Crystal & Symmetry & Method & Remark & Formation energy [eV/atom] & measured \\
\hline
Pb2GeCdTe4 & Cmmm, #65 & HSE & doubtful: it includes the strain energy of another functional's geometry & -0.3 & - \\
C3Si & Pmma, #51 & MACE-MPA-0 (machine-learned potential) & doubtful: it relaxed to a cell whose proportions differ from the given one's by over 8% & 0.4 & - \\
Co2SbPO6 & Cmcm, #63 & HSE & not the ground state; doubtful: it includes the strain energy of another functional's geometry & -1.9 & - \\
C20H14N2O2 & P-1 & r²SCAN+D3(BJ) & doubtful: it includes the strain energy of another functional's geometry & -0.1 & - \\
MgCd4SeTe4 & R3m, #160 & DFT-LDA & doubtful: it includes the strain energy of another functional's geometry & -0.4 & - \\
ScCuSSe & C2/m, #12 & r²SCAN & - & -1.4 & - \\
Na4SnPb3Br12 & I4/m & HSE & - & -1.2 & - \\
SrSc2ZrO6 & P4/mmm, #123 & HSE & - & -3.0 & - \\
BaSrAg2AsSb & Imm2, #44 & DFT-LDA & doubtful: it includes the strain energy of another functional's geometry & -0.8 & - \\
Ba4Zn2Al & R-3m, #166 & r²SCAN & - & -0.1 & - \\
IrRhSn4 & P4/mmm, #123 & HSE & doubtful: it includes the strain energy of another functional's geometry & -0.5 & - \\
BeHg5Te6 & P3m1, #156 & GGA-PBEsol & - & -0.1 & - \\
MgLaPt2Al2 & P-3m1, #164 & PET-MAD-S 1.6 (machine-learned potential) & - & -1.0 & - \\
C14H10Ga2Cl4O4 & P-1, #2 & r²SCAN+D3(BJ) & - & -0.5 & - \\
TaMn2B & Cmcm, #63 & r²SCAN & - & -0.3 & - \\
Cd3Sn2Se3TeS & Cm & GGA-PBEsol & - & -0.4 & - \\
stannite-type Cu2ZnSnSe4 & - & LAK & doubtful: it includes the strain energy of another functional's geometry & -0.5 & Cu2ZnSnSe4 (I-4): formation enthalpy -391.91 kJ/mol, or -0.50773 eV/atom (298 K, calorimetry from elements) \\
NiO2 & Fm-3m, #225 & RPA@r²SCAN & - & -0.2 & - \\
Ba2SeH2 & I4/mmm, #139 & HSE & - & -1.2 & - \\
In5As2Sb3 & Imm2 & AM05 & doubtful: it includes the strain energy of another functional's geometry & -0.1 & - \\
Al2Cr2C3 & C2/m, #12 & RPA@r²SCAN & - & 0.1 & - \\
Ca9Te2SeC9 & P-62m, #189 & GGA-PBEsol & - & -0.5 & - \\
ZrPo & P63/mmc & r²SCAN & - & -0.4 & - \\
W2TaS2Se2Te2 & P3m1, #156 & r²SCAN & doubtful: it includes the strain energy of another functional's geometry & -0.5 & - \\